Calculated properties

[r²SCAN] ordered Ga0.5Al0.5As0.5Sb0.5 (space group Pmm2), (010) slab, film thickness 10.5 Å: specific surface energy = 0.66 J m⁻²
[PET-OMAD-S (machine-learned potential)] ordered Hf1.5Zr0.5BiP (space group P3m1), (11-20) slab, film thickness 5.7 Å: specific surface energy = 1.55 J m⁻²
[HISS] MgCd3STe3 (space group R3m), (11-20) surface, 4.5 Å film (remark: doubtful: it includes the strain energy of another functional's geometry): specific surface energy = 0.24 J m⁻²
[HSE06] MgInSnBi (space group P4mm), (110) slab, film thickness 7.3 Å (remark: doubtful: it includes the strain energy of another functional's geometry): specific surface energy = 0.39 J m⁻²